First-principles data

TiAg3LiSe4 (P-43m) by HSE -> theoretical band gap 2.1 eV
HfFeRhIn (F-43m) by r²SCAN -> net magnetic moment 0.0 μB/atom
Na3SrEu2Sb2As (Amm2) by r2SCAN+U -> mean spins with what they induce (Eu) 6.98 μB
PtCs2H4 (P42/mnm) by r²SCAN -> mean Bader basin volume (Cs) 39.8 Å³, mean Bader basin volume (Pt) 30.6 Å³, mean Bader basin volume (H) 10.8 Å³
ordered Hg0.5Cd0.5I (R3m) by r2SCAN+rVV10 -> hole mass (in the ab plane) 2.2 m_e, hole mass (along c) 0.78 m_e
Zr2NiS4 (C2/m) by r²SCAN -> formation energy -1.5 eV/atom
SnCs2Ge3O9 (P63/m) by r2SCAN with spin–orbit coupling -> valence spin splitting 0.00 meV, valence spin splitting coefficient α 0.00 eV Å, conduction spin splitting 0.00 meV, conduction spin splitting coefficient α 0.00 eV Å
VSnSe2 (P-6m2) by r²SCAN -> states at the Fermi level per eV per atom of its element (Sn 5s) 0.074, states at the Fermi level per eV per atom of its element (Sn 5p) 0.30, states at the Fermi level per eV per atom of its element (V 3d) 0.78, states at the Fermi level per eV per atom of its element (Se 4p) 0.090
SnGaCo (F-43m) by r²SCAN -> plasma frequency 6.42 eV, rms Fermi velocity 6.47 ×10⁵ m/s, resistivity times mean free path 7.92 ×10⁻¹⁶ Ω m²
Pd4LaCa (F-43m) by r²SCAN -> colour CIELAB (L*) 76, colour CIELAB (a*) 10, colour CIELAB (b*) 4, colour CIELAB (C*) 11
UTl4O5 (I4/m) by HSE -> theoretical least direct gap 2.77 eV, theoretical band gap with spin-orbit coupling 2.32 eV, theoretical least direct gap with spin-orbit coupling 2.60 eV
In8CoCe2 (P4/mmm) by r²SCAN -> interband ε2 (0.5 eV) 71, interband ε2 (0.75 eV) 50, interband ε2 (1 eV) 46, interband ε2 (1.25 eV) 40, interband ε2 (1.5 eV) 33, interband ε2 (2 eV) 25
CuCaO2 (P4/mmm) by r²SCAN -> field gradient Vzz (Ca) -1.18 ×10²¹ V/m², field gradient's asymmetry (Ca) 0.00, quadrupole coupling size (Ca) 1.16 MHz, highest NQR line (Ca) 0.249 MHz, field gradient Vzz (Cu) -0.42 ×10²¹ V/m², field gradient's asymmetry (Cu) 0.00
Ag2TlLiBr6 (R3) by r2SCAN+rVV10 -> mean Bader charge (Li) 0.91 e, mean Bader charge (Tl) 1.14 e, mean Bader charge (Ag) 0.54 e, mean Bader charge (Br) -0.52 e
Al6Au3Co (P3m1) by r²SCAN -> formation energy -0.4 eV/atom
MgCa3Te4 (Cmmm) by r2SCAN+rVV10 -> elastic constant (C44) 22.6 GPa, elastic constant (C55) 37.3 GPa, elastic constant (C66) 22.7 GPa